Calculated properties

Formula & Space group & System & Theory & Remark & Result \\
\hline
SiH-covered Ir(100) & - & 1.19 nm² cell & RPBE//rev-vdW-DF2 & a forced packing, past saturation & ΔE_f per adsorbate at 14.3 nm^-2 vs. SiH4(g) and H2(g), mean -1.19 eV \\
hafnium zirconium oxide (HfZrO4) & Pc & pair made of Al at the Zr position and N at the O position, polar orthorhombic phase, Hf and Zr in alternate (001) planes, charge -1, spin 1/2, on the O site with 1 Hf and 2 Zr at a mean 2.11 Å, about C1 symmetry, nucleus: Hf with 6 O at 2.02 to 2.32 Å and 1 N at 2.22 Å, 2.22 Å from the atom with the most spin & DD-PBE0 on HSE06 geometries & - & Voronoi spin population of the atom -0.003 electrons \\
silicon-doped AlSb (F-43m) with a dopant concentration of 2.7×10²⁰ atoms/cm³ (1.56% of the antimony replaced) & - & periodic array of neutral dopants, at the undoped r2SCAN+rVV10 lattice, no spin-orbit coupling & LAK on r2SCAN geometries & not checked against measurements & zone-folding-corrected Fermi velocity ratio v_F(doped)/v_F(undoped band) 0.99; spectral weight retained by the unfolded band at E_F 98 %; Si-derived fraction of the band at the Fermi level E_F 1.4 %; site-projected band weight at the Fermi surface (replaced atom, before doping) 1.3 % \\
H-containing O vacancy near the interface of Al2O3 on an As-terminated GaAs(001) surface & - & 1.8 Å into the amorphous Al2O3 from interface 1, the upper As-terminated (001) face of GaAs against Al2O3 & HSE & one site in one model & net spin magnetic moment in charge state -1 0.00 Bohr magnetons; minimum bond length at the H atom (H–Al bond), charge state -1 1.664 Å; IAO partial charge on H (charge state -1) -0.24 e \\
MoCl5 on θ-TaN(0001) capped by one full layer of NH standing in for the next N layer & - & coverage 1.12 per nm², intact & r2SCAN+rVV10 & the program warned about an electronic state; an idealized termination & Q_Bader(adsorbate), net -0.81 e; adsorption-induced work function change 2.87 eV; adsorbate magnetic moment, Hirshfeld spin analysis, magnitude 1.94 Bohr magnetons \\
normal spinel MgAl2O4 & - & Sb at the Al position & r2SCAN with HSE06 band edges & - & highest stable defect charge state 2 e \\
[Co(NO3)(OH)(H2O)4]⁺ dissolved in water & - & octahedral, singlet, ligand bound by 1 O; ligand, in any protonation state: nitrate & B3LYP-D4/C-PCM with 12 explicit outer waters & - & ⟨r(Co–O_lig)⟩ 1.943 Å; average Co–O distance to the hydroxo ligands 1.870 Å; mean Co–O(H2O) bond length 1.933 Å; number of hydrogen bonds accepted from the solute by outer-shell water molecules 8; number of hydrogen bonds accepted from outer-sphere water molecules 4 \\
Bi on Zr's site in amorphous Ni50Zr50 & - & mean over sites & RPBE on r2SCAN geometries & not checked against measurements; a learned potential made the glass; only 2 sites gave a value; sites were chosen for an easy hop of the host's atom & vacancy binding energy, E_b, with a neighbouring Zr vacancy (positive if attractive) 0.14 eV; energy barrier for hopping into an adjacent Zr vacancy 0.20 eV \\
niobium boride (Nb3B4) & Immm & averaged over orientations, single crystal with fully diffuse surfaces & RPBE + a Boltzmann size-effect model & not checked against measurements; its bulk resistivity comes from a calculation that missed its lab check & 295 K resistivity of a square nanowire, 5 nm × 5 nm cross-section 31.2 μΩ-cm; 295 K resistivity of a square nanowire, 10 nm × 10 nm cross-section 20.6 μΩ-cm; 295 K resistivity of a square nanowire, 20 nm × 20 nm cross-section 15.3 μΩ-cm; 295 K resistivity of a square nanowire, 50 nm × 50 nm cross-section 12.2 μΩ-cm \\
diamond-cubic Ge & Fd-3m & pair made of a substitutional Al atom and a substitutional N atom, net spin 1 μB at charge -1 and 0 μB at charge -2 & HSE & one charge is never the lowest (negative U) & charge-state transition level (-1/-2) referenced to the VBM 0.52 eV; charge-state transition level (-1/-2) under the CBM 0.27 eV \\
amorphous multicomponent oxide with In, Ga and Zn cations in a mole ratio of 1:4:1 & - & Ga atom (bonded to 5 O; to 4 O without the defect; 3.80 Å from the defect) at interstitial H (charge -1; as H on metal; nearest metals Zn at 1.8 Å, In at 1.9 Å, Ga at 2.9 Å, Zn at 2.9 Å and In at 3.1 Å) & r²SCAN & such values missed their lab check; a learned potential made the glass; usually not the lowest form at this charge & ⁷¹Ga C_Q 21.4 MHz; EFG asymmetry parameter η 0.65 \\
beta-Si3N4 & - & pair made of Hf at the Si position and a vacancy on the N sublattice, on the N site with 3 Si neighbours at a mean 1.73 Å, net spin 1 μB at charge +2 and 0 μB at charge +1 & DD-r2SCAN & one charge is never the lowest (negative U) & charge-state transition level (+2/+1) referenced to the VBM 0.76 eV; charge-state transition level (+2/+1) under the CBM 6.19 eV \\
Si dangling bond (backed by two Si and one Ge) with added H near the interface of nitrided SiO2 on Si0.75Ge0.25(110) strained to Si & - & 1.0 Å into the Si0.75Ge0.25 from interface 2 & HSE & one site in one model; a lower structure may be missing; this method missed its lab check & E_B for H relative to H_i 9.5 Å into Si0.75Ge0.25 (E_F at Si0.75Ge0.25 VBM, E_B > 0 bound) 2.21 eV; E_bind(H) w.r.t. H_i 9.5 Å into Si0.75Ge0.25, positive if bound, E_F = E_midgap of Si0.75Ge0.25 2.66 eV; binding energy (positive if bound) relative to interstitial H 9.5 Å into the Si0.75Ge0.25, Fermi level at the CBM of Si0.75Ge0.25 2.06 eV \\
titanium nitride (TiN) & Fm-3m & brittle cleavage along a (100) sheet of Zr solutes occupying Ti lattice sites, 2.79 Zr per nm² or 1 per 4 primitive cells of the plane, neutral cell, cut between atomic planes 2.12 Å apart, with Ti and N outermost on both sides & r²SCAN & - & cleavage stress σ at an opening of 0.25 Å (unrelaxed) 27.3 GPa; cleavage stress σ at an opening of 0.38 Å (unrelaxed) 29.7 GPa; cleavage stress σ at an opening of 0.45 Å (unrelaxed) 29.4 GPa; cleavage stress σ at an opening of 0.65 Å (unrelaxed) 25.3 GPa; cleavage stress σ at an opening of 0.9 Å (unrelaxed) 18.3 GPa; cleavage stress σ at an opening of 1.4 Å (unrelaxed) 7.38 GPa \\
fluorinated (-111) surface of monoclinic HfO2 with 18.3 F atoms per nm² & - & B atom (bonded to 3 F, and to F of the surface) of intact adsorbed BF3, coverage 0.76 per nm² & r2SCAN+rVV10 & the surface is metastable, as it has a lower form; a bond of the surface opens & shortest B-F bond distance 1.32 Å; max. B-F bond distance 1.47 Å; B–F(surf) bond length 1.57 Å; vertical offset Δz from the highest non-H atom of the pre-adsorption surface 0.7 Å \\
reaction SiH3CH3* → CH3* + SiH3* on Si-terminated MnP-type RhSi(011) (axes b < a < c) precovered with 8.8 CH3 per nm² & - & 1.58 nm² cell & r2SCAN+rVV10//rev-vdW-DF2 & the same calculation in rev-vdW-DF2 missed its lab check on clean surfaces' barriers; the layer has a lower arrangement that the search missed; counts from the reactant's rearranged layer; the top may be too high, as its layer is in a higher form than the reactant's; the search may have missed a lower arrangement of the layer; only an estimate, as no saddle converged & apparent activation energy relative to the gas-phase reactant 3.29 eV \\
amorphous multicomponent oxide with In, Ga and Zn cations in a mole ratio of 4:1:1 & - & O atom (of a hydroxyl; neighbours Zn at 2.06 Å (which has 4 O), In at 2.28 Å (6 O), In at 2.32 Å (5 O); H at 0.969 Å; 0.97 Å from the defect) at interstitial H (charge -1; as a hydroxyl; nearest metals Zn at 2.4 Å, In at 2.6 Å, In at 2.7 Å, In at 3.0 Å and In at 3.3 Å) & r2SCAN ΔSCF & a learned potential made the glass; metals trap two of the electrons, and in HSE06 such forms are almost never as stable as charge +1; includes a lasting rearrangement of the glass; without the cell's charged background, about 0.2 eV higher per unit of positive charge & ΔBE(O 1s) relative to the O mean in the defect-free film 1.69 eV \\
the reaction chd* → cyclo[CH2CHCHCHCHCH]* + H* on Ru(0001) precovered with 1.3 PhEt per nm² & - & 1.59 nm² cell, PhEt: ethylbenzene, chd: 1,3-cyclohexadiene & harmonic transition-state theory on r2SCAN+rVV10//rev-vdW-DF2 & the same calculation in rev-vdW-DF2 missed its lab check on clean surfaces' barriers; may be too fast, as any rise to the separated fragments isn't counted & log₁₀ of the forward rate constant k_f (s⁻¹) at 200 °C 13.0; log₁₀ of the forward rate constant k_f (s⁻¹) at 300 °C 13.1; log₁₀ of the forward rate constant k_f (s⁻¹) at 400 °C 13.1 \\
SiC & F-43m & boron interstitial at the C-core Lomer edge dislocation, Burgers vector 1/2⟨110⟩, line along ⟨110⟩, glide plane (001), core structure: 5/7 ring, one defect per 12.3 Å of line & HSE06 on r2SCAN geometries & the same calculation in r2SCAN missed its lab check in Si; the crystal between the cell's cores is strongly sheared & binding energy to the dislocation (positive = attractive) for a mid-gap Fermi level, charge state +1 at the core and +3 in the bulk 3.01 eV; binding energy to the dislocation in charge state +1 (positive = attractive) 3.75 eV \\
non-crystalline In-Ga oxide of metal composition In:Ga = 1:1 & - & Ga atom (bonded to 5 O; 2.60 Å from the defect) at an O vacancy holding two H (charge +2; as one H on metal and a hydroxyl; the missing O was bonded to 3 Ga; nearest metals Ga at 1.9 Å, Ga at 2.0 Å, Ga at 2.4 Å, In at 3.3 Å and Ga at 3.3 Å) & LAK on r2SCAN geometries & such values missed their lab check; a learned potential made the glass & ⁷¹Ga C_Q 17.9 MHz \\
niobium silicide (NbSi2) & P6_222 & Ni diffusing by the vacancy mechanism, on Nb's site, paired with a vacancy of Nb & optB86b-vdW on r2SCAN geometries & not checked against measurements; an upper bound; activation energies built on it missed their lab check & migration energy along [001] 4.40 eV; E_m (3D), upper bound 4.53 eV; highest saddle-point energy for solute jumps, relative to the most stable solute–vacancy pair 2.42 eV \\
InGaZnO4 (amorphous, 6.9 surface OH per nm²) & - & N atom (in C12H29N3Ta; bonded to C and Ta) of the adsorbed product of the step O-H* + Ta(NtBu)(NEt2)3 → O-Ta(NtBu)(NEt2)2* + HNEt2, coverage 0.86 per nm² & HSE06 ΔSCF on r2SCAN+rVV10 geometries & not checked against measurements; one small patch, and a learned potential made the glass; the surface is metastable, as it has a lower form; the product may have lower forms & core-level N 1s binding-energy shift (relative to N bonded to C and Ta in gaseous Ta(NtBu)(NEt2)3) -0.47 eV \\
O-adsorbed Rh(111) (θ = 12.1 O/nm², initially adsorbate-free surface) & - & 0.75 nm² cell & r2SCAN+rVV10 & a rebuilt layer, which a real surface needn't reach; from a provisional projection; r2SCAN+rVV10's magnetism here may be an artefact & average O–Rh ICOHP of added O bonded to 3 Rh -3.37 eV; avg. O-Rh bond order from ICOBI, added O on 3 Rh 0.47 \\
clean Si0.25Ge0.75(001)-2×1 & - & band of the bend of SiH bonded to two Ge and Si (2 modes per cell) at the reacting site after the step AsH3(g) → AsH2* + H* (at the two atoms of one dimer (bare Si and bare Si)), 2.5 nm² cell & GGA-PBEsol & the product may have lower forms & harmonic freq. (intensity-weighted avg.) 578 1/cm \\